Computed values

We ran revPBE on In2AlPAs2 [P3m1] and found that its computed smallest direct gap is 0.643 eV.
We ran TPSS on LuTaO4 [P-4m2] (pressure: 5 GPa) and found that its computed smallest direct gap is 2.816 eV.
Experiment gives unstrained CdSe (zincblende, F-43m) a band gap of 1.7 eV (300 K). We ran GGA-PBE on zinc-blende CdSe [F-43m] (on the lattice of CdS) and found that its computed smallest direct gap is 0.764 eV.
We ran HSE06@PBE on ordered Cd0.5Zn0.5GeO3 [R3] and found that its computed smallest direct gap is 3.736 eV.
We ran HSEsol on ordered Sc0.5In0.5N [P4/mmm] and found that its computed smallest direct gap is 2.182 eV.
When KCdF3 [Pm-3m] (on the lattice of KZnF3) is calculated with WC, the computed smallest direct gap is 6.026 eV.
We ran GW (G₀W₀@PBE) on AlB5N6 [P3m1] and found that its computed smallest direct gap is 6.343 eV.
When CsTlAs2F12 [P-1] (-1.2% biaxial strain in the (001) plane) is calculated with HSE06@PBE, the computed smallest direct gap is 6.456 eV.